DFT results

compound & space group & functional & remark & heat of formation [eV per atom] & observed \\
\hline
InAl$_3$N$_3$Sb & Pm, no. 6 & rMS-RPBEl & - & -0.40 & - \\
Pt2AgGa & I4/mmm & r2SCAN-L & - & -0.31 & - \\
K$_5$H$_4$Br & Immm, no. 71 & DFT (r2SCAN) & - & -0.61 & - \\
Ba$_2$Au$_4$ZnGaIn$_2$ & C222, no. 21 & MACE-MPA-0 (machine-learned potential) & - & -0.53 & - \\
Co$_3$In$_2$Ge & Cmmm, no. 65 & hybrid DFT (HSE06) & - & 0.32 & - \\
HfNbN2 & Pmmn & r2SCAN+SOC & doubtful: it includes the strain energy of another functional's geometry & -1.52 & - \\
Sr$_2$CuO$_4$ & I4/mmm, no. 139 & MACE-MPA-0 (machine-learned potential) & - & -1.95 & - \\
Ca$_2$PtSe & P4/mmm, no. 123 & DFT (PBEsol) & doubtful: two programs disagree under PBEsol & -1.24 & - \\
RbYTe$_2$ & P-3m1, no. 164 & DFT (r2SCAN) & - & -1.65 & - \\
MgCdGe$_2$Bi$_2$As$_2$ & C2, no. 5 & PET-OMat-S (machine-learned potential) & - & 0.01 & - \\
Ta2MoCO2 & Pm, monoclinic & hybrid DFT (HSE06) & doubtful: it includes the strain energy of another functional's geometry & -1.07 & - \\
La$_2$Co$_4$Sb$_3$As & Amm2, no. 38 & DFT (PBEsol) & - & -0.58 & - \\
Ba$_2$SrIn$_2$As$_2$P$_2$ & Cm, no. 8 & hybrid DFT (HSE06) & - & -0.95 & - \\
ZrNbTiN$_3$ & P-3m1, no. 164 & optB86b-vdW & - & -1.65 & - \\
Ta$_4$Nb$_3$ & R-3m, no. 166 & SCAN & - & 0.00 & - \\
Sn$_2$PtSe$_5$S & Cm, no. 8 & r2SCAN+rVV10 & - & -0.49 & - \\
YNiGa2Al4 & P4/mmm & MACE-MPA-0 (machine-learned potential) & - & -0.47 & - \\
Ni$_3$B & R-3c, no. 167 & hybrid DFT (HSE06) & - & -0.02 & Ni3B (orthorhombic, Pnma): formation enthalpy = -88.9 kJ/mol (298 K) \\
RbCd$_4$P$_2$As & R-3m, no. 166 & DFT (r2SCAN) & - & -0.32 & - \\
Al$_2$AsSb & P3m1, no. 156 & DFT (r2SCAN) & - & -0.39 & - \\
WAl$_5$ & P6$_3$22, no. 182 & DFT (PBEsol) & - & -0.16 & - \\
InSbTeSSe & Pm, no. 6 & optB88-vdW & - & -0.21 & - \\
InGaAlAs3 & Cm & DFT (r2SCAN) & - & -0.48 & - \\
Nb$_5$TaIr$_2$ & P-4m2, no. 115 & TM & - & -0.44 & - \\